DFT results

Formula & Space group & Case & Theory & Result & measured \\
\hline
AlSb & - & two-dimensional crystal & LDA (VWN) & DOS near E$_F$ (about ±0.2 eV) 0.504 states/eV per atom & - \\
TlSnF3 & Pm-3m & at 1.5 GPa & HSE06@PBE & calculated smallest direct gap 2.031 eV & - \\
In$_5$Co$_2$Zr$_4$ & P2/m & - & PET-OMAD-S (machine-learned potential) & cell volume per atom 20 Å3/atom & - \\
ordered Ga$_{0.5}$Al$_{0.5}$Sb & P3m1 & - & GGA-PBEsol & B$_0$ 53 GPa & - \\
2H-SiC & P63mc & +1% biaxial strain in the (0001) plane, other dimensions held & GGA-PBE & ε$_s$ 11 & unstrained SiC (phase not stated): static permittivity = 9.66 (single crystal, 300 K) \\
MoSi2-type AlAu$_2$ & I4/mmm & uniaxial strain ε = -3% along [001] & GGA-PBEsol & cell volume per atom 16 Å3/atom & - \\
VTiHf$_2$O$_8$ & Cm & biaxial ε$_∥$ = +2.4%, (001) plane & MACE-MPA-0+D3(BJ) (machine-learned potential) & total energy per atom referenced to zero strain 10.71 meV per atom; avg. in-plane stress (+ = tension) 4.992 GPa & - \\
Nb2Ti2CN3 & Cmmm & - & GGA-PBEsol & cell volume per atom 10 Å3/atom & - \\